Computed values

According to transition-state theory with Eckart tunneling on PBE0-D3(BJ)//ωB97X-D3(BJ), the gas-phase ligand exchange Mo(CH2CHCH2)Cp(CO)2 + SiH2Cl2 → MoHCp(CO)2 + SiHCl2CH2CHCH2 (remark: not checked against measurements; part of the path wasn't followed, so the barrier may be higher) has a log10 k at 100 °C (high-pressure limit, k in cm³ molecule⁻¹ s⁻¹) of -34.9, a log10 k at 200 °C (high-pressure limit, k in cm³ molecule⁻¹ s⁻¹) of -30.8, a log10 k at 300 °C (high-pressure limit, k in cm³ molecule⁻¹ s⁻¹) of -28.1 and a log10 k at 400 °C (high-pressure limit, k in cm³ molecule⁻¹ s⁻¹) of -26.2. At the transition-state theory with Eckart tunneling on PW6B95-D3(BJ)//ωB97X-D3(BJ) level, gas-phase abstraction from IrCl(CO)3 by SiH3 to form Ir(CO)3 and SiH3Cl (remark: not checked against measurements; in ωB97M-V at 300 °C it's limited by collisions, so only an upper bound; overstated, as the saddle lies below the reactants; strong spin-orbit coupling is left out) shows a log10 k at 100 °C (high-pressure limit, k in cm³ molecule⁻¹ s⁻¹) of -9.4, a log10 k at 200 °C (high-pressure limit, k in cm³ molecule⁻¹ s⁻¹) of -9.3, a log10 k at 300 °C (high-pressure limit, k in cm³ molecule⁻¹ s⁻¹) of -9.4 and a log10 k at 400 °C (high-pressure limit, k in cm³ molecule⁻¹ s⁻¹) of -9.6. At the transition-state theory with Eckart tunneling on PW6B95-D3(BJ)//ωB97X-D3(BJ) level, the gas-phase ligand exchange via proton transfer WCl6 + CH3C(O)OH → W(CH3C(O)O)Cl5 + HCl (remark: the same calculation in ωB97M-V missed its lab check on rates; part of the path wasn't followed, so the barrier may be higher) shows a log10 k at 100 °C (high-pressure limit, k in cm³ molecule⁻¹ s⁻¹) of -26.4, a log10 k at 200 °C (high-pressure limit, k in cm³ molecule⁻¹ s⁻¹) of -23.9, a log10 k at 300 °C (high-pressure limit, k in cm³ molecule⁻¹ s⁻¹) of -22.2 and a log10 k at 400 °C (high-pressure limit, k in cm³ molecule⁻¹ s⁻¹) of -21.0. At the transition-state theory with Eckart tunneling on PW6B95-D3(BJ)//ωB97X-D3(BJ) level, the bimolecular gas-phase exchange ZrCl4 + BBr3 → ZrBrCl3 + BBr2Cl (remark: not checked against measurements) shows a log10 k at 100 °C (high-pressure limit, k in cm³ molecule⁻¹ s⁻¹) of -15.9, a log10 k at 200 °C (high-pressure limit, k in cm³ molecule⁻¹ s⁻¹) of -15.7, a log10 k at 300 °C (high-pressure limit, k in cm³ molecule⁻¹ s⁻¹) of -15.5 and a log10 k at 400 °C (high-pressure limit, k in cm³ molecule⁻¹ s⁻¹) of -15.4. According to transition-state theory with Eckart tunneling on PBE0-D3(BJ)//ωB97X-D3(BJ), Pt(CH3)2(CO) + CH3CH2I → Pt(C2H5)(CH3)2I(CO) (gas phase, oxidative addition) (remark: the same calculation in ωB97M-V missed its lab check on rates; may be far slower at low pressure; backside and radical paths weren't searched) has a log10 k at 100 °C (high-pressure limit, k in cm³ molecule⁻¹ s⁻¹) of -19.9, a log10 k at 200 °C (high-pressure limit, k in cm³ molecule⁻¹ s⁻¹) of -19.0, a log10 k at 300 °C (high-pressure limit, k in cm³ molecule⁻¹ s⁻¹) of -18.3 and a log10 k at 400 °C (high-pressure limit, k in cm³ molecule⁻¹ s⁻¹) of -17.9. At the transition-state theory with Eckart tunneling on CCSD(T)//ωB97X-D3(BJ) level, the protolytic elimination of HCl from WO(OH)Cl3 + H2O to form WO(OH)2Cl2 in the gas phase (remark: the same calculation in ωB97M-V missed its lab check on rates; its basis overbinds saddles with such heavy atoms, so the barrier is probably too low) shows a log10 k at 100 °C (high-pressure limit, k in cm³ molecule⁻¹ s⁻¹) of -14.3, a log10 k at 200 °C (high-pressure limit, k in cm³ molecule⁻¹ s⁻¹) of -14.2, a log10 k at 300 °C (high-pressure limit, k in cm³ molecule⁻¹ s⁻¹) of -14.1 and a log10 k at 400 °C (high-pressure limit, k in cm³ molecule⁻¹ s⁻¹) of -14.0. According to transition-state theory with Eckart tunneling on PW6B95-D3(BJ)//ωB97X-D3(BJ), the gas-phase protolysis SiF4 + CH3CH(CH3)OH → SiF3OCH(CH3)2 + HF (remark: the same calculation in ωB97M-V missed its lab check on rates) has a log10 k at 100 °C (high-pressure limit, k in cm³ molecule⁻¹ s⁻¹) of -24.2, a log10 k at 200 °C (high-pressure limit, k in cm³ molecule⁻¹ s⁻¹) of -22.2, a log10 k at 300 °C (high-pressure limit, k in cm³ molecule⁻¹ s⁻¹) of -20.9 and a log10 k at 400 °C (high-pressure limit, k in cm³ molecule⁻¹ s⁻¹) of -19.9. At the transition-state theory with Eckart tunneling on r²SCAN-D4//ωB97X-D3(BJ) level, the gas-phase ligand exchange Rh(hfac)(CO)2 + BH3 → RhH(CO)2 + BH2OC(CF3)(CHC(CF3)(O)) (hfac: hexafluoroacetylacetonate) (remark: not checked against measurements; one step's saddle wasn't found in DFT; overstated, as the saddle lies below the reactants) shows a log10 k at 100 °C (high-pressure limit, k in cm³ molecule⁻¹ s⁻¹) of -9.5, a log10 k at 200 °C (high-pressure limit, k in cm³ molecule⁻¹ s⁻¹) of -9.7, a log10 k at 300 °C (high-pressure limit, k in cm³ molecule⁻¹ s⁻¹) of -10.3 and a log10 k at 400 °C (high-pressure limit, k in cm³ molecule⁻¹ s⁻¹) of -10.7. According to transition-state theory with Eckart tunneling on PBE0-D3(BJ)//ωB97X-D3(BJ), the protolytic elimination of HCl from NbCl3I2 + HI to form NbCl2I3 in the gas phase (remark: the same calculation in ωB97M-V missed its lab check on rates) has a log10 k at 100 °C (high-pressure limit, k in cm³ molecule⁻¹ s⁻¹) of -16.2, a log10 k at 200 °C (high-pressure limit, k in cm³ molecule⁻¹ s⁻¹) of -15.7, a log10 k at 300 °C (high-pressure limit, k in cm³ molecule⁻¹ s⁻¹) of -15.4 and a log10 k at 400 °C (high-pressure limit, k in cm³ molecule⁻¹ s⁻¹) of -15.1. At the transition-state theory with Eckart tunneling on PW6B95-D3(BJ)//ωB97X-D3(BJ) level, the gas-phase ligand exchange Ir(Me-amd)(CO)2 + AlCl3 → IrCl(CO)2 + Al(Me-amd)Cl2 (Me-amd: N,N'-dimethylacetamidinate) (remark: not checked against measurements; in ωB97M-V at 300 °C it's limited by collisions, so only an upper bound; overstated, as the saddle lies below the reactants; the pair may be trapped as a complex) shows a log10 k at 100 °C (high-pressure limit, k in cm³ molecule⁻¹ s⁻¹) of -9.7, a log10 k at 200 °C (high-pressure limit, k in cm³ molecule⁻¹ s⁻¹) of -9.6, a log10 k at 300 °C (high-pressure limit, k in cm³ molecule⁻¹ s⁻¹) of -9.6 and a log10 k at 400 °C (high-pressure limit, k in cm³ molecule⁻¹ s⁻¹) of -9.6. At the transition-state theory with Eckart tunneling on PBE0-D3(BJ)//ωB97X-D3(BJ) level, the protolytic elimination of HCl from SnCl2I2 + HI to form SnClI3 in the gas phase (remark: the same calculation in ωB97M-V missed its lab check on rates) shows a log10 k at 100 °C (high-pressure limit, k in cm³ molecule⁻¹ s⁻¹) of -21.7, a log10 k at 200 °C (high-pressure limit, k in cm³ molecule⁻¹ s⁻¹) of -20.0, a log10 k at 300 °C (high-pressure limit, k in cm³ molecule⁻¹ s⁻¹) of -18.9 and a log10 k at 400 °C (high-pressure limit, k in cm³ molecule⁻¹ s⁻¹) of -18.1. According to transition-state theory with Eckart tunneling on CCSD(T)//ωB97X-D3(BJ), the formation of BBr2SiBrF2 from BBr3 and SiF2 via gas-phase insertion (remark: the same calculation in ωB97M-V missed its lab check on rates; may be far slower at low pressure; its basis overbinds saddles with such heavy atoms, so the barrier is probably too low) has a log10 k at 100 °C (high-pressure limit, k in cm³ molecule⁻¹ s⁻¹) of -16.1, a log10 k at 200 °C (high-pressure limit, k in cm³ molecule⁻¹ s⁻¹) of -15.7, a log10 k at 300 °C (high-pressure limit, k in cm³ molecule⁻¹ s⁻¹) of -15.4 and a log10 k at 400 °C (high-pressure limit, k in cm³ molecule⁻¹ s⁻¹) of -15.1. According to transition-state theory with Eckart tunneling on r²SCAN-D4//ωB97X-D3(BJ), the gas-phase silylation MoO2(acac)2 + SiHCl3 → MoO2(SiCl3)(acac) + Hacac (Hacac: acetylacetone (enol), acac: acetylacetonate) (remark: not checked against measurements; a far lower saddle may exist; another path may be far faster) has a log10 k at 100 °C (high-pressure limit, k in cm³ molecule⁻¹ s⁻¹) of -40.3, a log10 k at 200 °C (high-pressure limit, k in cm³ molecule⁻¹ s⁻¹) of -35.2, a log10 k at 300 °C (high-pressure limit, k in cm³ molecule⁻¹ s⁻¹) of -31.8 and a log10 k at 400 °C (high-pressure limit, k in cm³ molecule⁻¹ s⁻¹) of -29.4. At the transition-state theory with Eckart tunneling on PBE0-D3(BJ)//ωB97X-D3(BJ) level, the gas-phase reaction Mo((CH3)3CN)2(N(CH3)2)2 + SiH3OH → Mo((CH3)3CNH)((CH3)3CN)(N(CH3)2)2(OSiH3) (second reactant: a molecular model of a lone silanol, in its smallest model; surface modeled: silica) (remark: not checked against measurements) shows a log10 k at 100 °C (high-pressure limit, k in cm³ molecule⁻¹ s⁻¹) of -17.7, a log10 k at 200 °C (high-pressure limit, k in cm³ molecule⁻¹ s⁻¹) of -17.3, a log10 k at 300 °C (high-pressure limit, k in cm³ molecule⁻¹ s⁻¹) of -17.1 and a log10 k at 400 °C (high-pressure limit, k in cm³ molecule⁻¹ s⁻¹) of -16.9. According to transition-state theory with Eckart tunneling on PBE0-D3(BJ)//ωB97X-D3(BJ), the protolytic elimination of HCl from NiCl2 + HI to form NiClI in the gas phase (remark: the same calculation in ωB97M-V missed its lab check on rates; overstated, as the saddle lies below the reactants) has a log10 k at 100 °C (high-pressure limit, k in cm³ molecule⁻¹ s⁻¹) of -9.6, a log10 k at 200 °C (high-pressure limit, k in cm³ molecule⁻¹ s⁻¹) of -9.5, a log10 k at 300 °C (high-pressure limit, k in cm³ molecule⁻¹ s⁻¹) of -9.5 and a log10 k at 400 °C (high-pressure limit, k in cm³ molecule⁻¹ s⁻¹) of -9.5. At the transition-state theory with Eckart tunneling on r²SCAN-D4//ωB97X-D3(BJ) level, the bimolecular gas-phase exchange SnH3Cl + AlH3 → SnH4 + AlH2Cl (remark: not checked against measurements; overstated, as the saddle lies below the reactants) shows a log10 k at 100 °C (high-pressure limit, k in cm³ molecule⁻¹ s⁻¹) of -9.4, a log10 k at 200 °C (high-pressure limit, k in cm³ molecule⁻¹ s⁻¹) of -9.3, a log10 k at 300 °C (high-pressure limit, k in cm³ molecule⁻¹ s⁻¹) of -9.3 and a log10 k at 400 °C (high-pressure limit, k in cm³ molecule⁻¹ s⁻¹) of -9.4. At the transition-state theory with Eckart tunneling on ωB97M-V//ωB97X-D3(BJ) level, the gas-phase protolysis W(CH3)6 + CH3OH → W(CH3O)(CH3)5 + CH4 (remark: this method missed its lab check on rates) shows a log10 k at 100 °C (high-pressure limit, k in cm³ molecule⁻¹ s⁻¹) of -21.3, a log10 k at 200 °C (high-pressure limit, k in cm³ molecule⁻¹ s⁻¹) of -20.2, a log10 k at 300 °C (high-pressure limit, k in cm³ molecule⁻¹ s⁻¹) of -19.3 and a log10 k at 400 °C (high-pressure limit, k in cm³ molecule⁻¹ s⁻¹) of -18.7. At the transition-state theory with Eckart tunneling on PBE0-D3(BJ)//ωB97X-D3(BJ) level, the gas-phase protolysis GeCl4 + (CH3)3CNH2 → GeCl3NHC(CH3)3 + HCl (remark: the same calculation in ωB97M-V missed its lab check on rates) shows a log10 k at 100 °C (high-pressure limit, k in cm³ molecule⁻¹ s⁻¹) of -20.4, a log10 k at 200 °C (high-pressure limit, k in cm³ molecule⁻¹ s⁻¹) of -19.3, a log10 k at 300 °C (high-pressure limit, k in cm³ molecule⁻¹ s⁻¹) of -18.6 and a log10 k at 400 °C (high-pressure limit, k in cm³ molecule⁻¹ s⁻¹) of -18.1. According to transition-state theory with Eckart tunneling on r²SCAN-D4//ωB97X-D3(BJ), the gas-phase ligand exchange Si(CH2CH3)2(CH3)2 + Zn(C2H5)2 → Si(CH2CH3)3(CH3) + Zn(C2H5)(CH3) (remark: not checked against measurements) has a log10 k at 100 °C (high-pressure limit, k in cm³ molecule⁻¹ s⁻¹) of -45.3, a log10 k at 200 °C (high-pressure limit, k in cm³ molecule⁻¹ s⁻¹) of -39.2, a log10 k at 300 °C (high-pressure limit, k in cm³ molecule⁻¹ s⁻¹) of -35.3 and a log10 k at 400 °C (high-pressure limit, k in cm³ molecule⁻¹ s⁻¹) of -32.5. According to transition-state theory with Eckart tunneling on r²SCAN-D4//ωB97X-D3(BJ), the gas-phase protonolysis CpNi(NO) + CH3OH → Ni(CH3O)(NO) + CpH (remark: the same calculation in ωB97M-V missed its lab check on rates; spin-contaminated) has a log10 k at 100 °C (high-pressure limit, k in cm³ molecule⁻¹ s⁻¹) of -27.4, a log10 k at 200 °C (high-pressure limit, k in cm³ molecule⁻¹ s⁻¹) of -24.3, a log10 k at 300 °C (high-pressure limit, k in cm³ molecule⁻¹ s⁻¹) of -22.3 and a log10 k at 400 °C (high-pressure limit, k in cm³ molecule⁻¹ s⁻¹) of -20.9. According to transition-state theory with Eckart tunneling on CCSD(T)//ωB97X-D3(BJ), the gas-phase protolysis WO2Cl2 + CH3C(O)OH → WO2(CH3C(O)O)Cl + HCl (remark: the same calculation in ωB97M-V missed its lab check on rates; a lower saddle may exist; its basis overbinds saddles with such heavy atoms, so the barrier is probably too low) has a log10 k at 100 °C (high-pressure limit, k in cm³ molecule⁻¹ s⁻¹) of -18.1, a log10 k at 200 °C (high-pressure limit, k in cm³ molecule⁻¹ s⁻¹) of -17.4, a log10 k at 300 °C (high-pressure limit, k in cm³ molecule⁻¹ s⁻¹) of -17.0 and a log10 k at 400 °C (high-pressure limit, k in cm³ molecule⁻¹ s⁻¹) of -16.6. At the transition-state theory with Eckart tunneling on r²SCAN-D4//ωB97X-D3(BJ) level, the gas-phase oxidative addition RuCl4 + HI → RuHCl4I (remark: the same calculation in ωB97M-V missed its lab check on rates; a ground state's spin is unsure; spin-contaminated; needs a change of spin, so may be far slower; a far lower saddle may exist; may be far slower at low pressure; a path in another spin may be far faster) shows a common logarithm of the limiting high-pressure second-order rate constant in cm³/(molecule·s) at 100 °C via the triplet pathway of -23.3, a common logarithm of the limiting high-pressure second-order rate constant in cm³/(molecule·s) at 200 °C via the triplet pathway of -20.9, a common logarithm of the limiting high-pressure second-order rate constant in cm³/(molecule·s) at 300 °C via the triplet pathway of -19.3 and a common logarithm of the limiting high-pressure second-order rate constant in cm³/(molecule·s) at 400 °C via the triplet pathway of -18.2. According to transition-state theory with Eckart tunneling on PW6B95-D3(BJ)//ωB97X-D3(BJ), the protolytic elimination of CH4 from Ga(CH3O)(CH3)2 + CH3OH to form Ga(CH3O)2(CH3) in the gas phase (remark: the same calculation in ωB97M-V missed its lab check on rates) has a log10 k at 100 °C (high-pressure limit, k in cm³ molecule⁻¹ s⁻¹) of -21.8, a log10 k at 200 °C (high-pressure limit, k in cm³ molecule⁻¹ s⁻¹) of -20.3, a log10 k at 300 °C (high-pressure limit, k in cm³ molecule⁻¹ s⁻¹) of -19.3 and a log10 k at 400 °C (high-pressure limit, k in cm³ molecule⁻¹ s⁻¹) of -18.5. At the transition-state theory with Eckart tunneling on PW6B95-D3(BJ)//ωB97X-D3(BJ) level, the bimolecular gas-phase exchange W(CH3)6 + GeH4 → WH(CH3)5 + GeH3CH3 (remark: not checked against measurements) shows a log10 k at 100 °C (high-pressure limit, k in cm³ molecule⁻¹ s⁻¹) of -26.4, a log10 k at 200 °C (high-pressure limit, k in cm³ molecule⁻¹ s⁻¹) of -24.0, a log10 k at 300 °C (high-pressure limit, k in cm³ molecule⁻¹ s⁻¹) of -22.4 and a log10 k at 400 °C (high-pressure limit, k in cm³ molecule⁻¹ s⁻¹) of -21.2.